According to r2SCAN meta-GGA, Ag5Al (P2/m) has a heat of formation of 0.0 eV/atom.

According to r2SCAN meta-GGA, Ga12RhU4 (Im-3m) has a partial DOS of U 6d states at E_F per eV and U atom of 0.24, a partial DOS of U 5f states at E_F per eV and U atom of 0.55, a partial DOS of Rh 4d states at E_F per eV and Rh atom of 0.19, a partial DOS of Ga 4s states at E_F per eV and Ga atom of 0.014 and a partial DOS of Ga 4p states at E_F per eV and Ga atom of 0.094.

According to r2SCAN meta-GGA, Au2RhLa2 (C2/m) has a C11 of 85.2 GPa, a C12 of 58.0 GPa, a C13 of 64.2 GPa, a C22 of 110 GPa, a C23 of 64.5 GPa and a C33 of 96.3 GPa.

According to r2SCAN meta-GGA, AuK3O2 (P42/mnm) has a basal-plane hole effective mass of 6.2 m0 and a m_h* along c of 24 m0.